Ti2Zn5Si [Pbam, No. 55]
functional: DFT (PBEsol)
N(E) within ~0.4 eV of EF: 0.384 states/eV per atom
G_VRH: 79.36 GPa
Hill-averaged Young's modulus: 196.0 GPa
Voigt-Reuss-Hill Poisson ratio ν_VRH: 0.235
isotropic aggregate VP: 5.859 km s⁻¹
isotropic aggregate VS: 3.448 km s⁻¹

Hf3Ti7Ga3Sb3 [P-62m, No. 189], neutral gallium antisite on the antimony site, 32-atom cell
functional: TM
N(E) within ~0.4 eV of EF: 0.745 states/eV per atom

Nb8Ta3AlMo4 [Pm-3m]
functional: DFT (PBEsol)
N(E) within ~0.4 eV of EF: 0.898 states/eV per atom

La2RhNi3Si4 [P-4m2], neutral Si vacancy (site 1 of 3), 30-atom cell
functional: HSE06 hybrid DFT
N(E) within ~0.4 eV of EF: 0.457 states/eV per atom